Simulation summary

Calculations on the reaction AlH3(NMe3) → AlH3* + NMe3 (AlH3(NMe3) = trihydrido(trimethylamine)aluminium) on amorphous SiO2 with a methylated surface, used as a model of SiOCH, having 2.8 Si-CH3 and 1.4 OH per square nanometer (1.45 nm² cell, gas at 10 Pa) with transition-state theory on rev-vdW-DF2//r2SCAN+rVV10 (remark: this method missed its lab check on sticking probabilities; one patch of a glass that a learned potential made; the saddle may be that of another motion; the slab may have a lower form; with estimated vibrations) yield a log10(r_net / s⁻¹) per site at 150 °C, competing reactions neglected of -2.5, a log10(r_net / s⁻¹) per site at 250 °C, competing reactions neglected of -2.1, a log10(r_net / s⁻¹) per site at 350 °C, competing reactions neglected of -1.9 and a log10(r_net / s⁻¹) per site at 450 °C, competing reactions neglected of -1.7.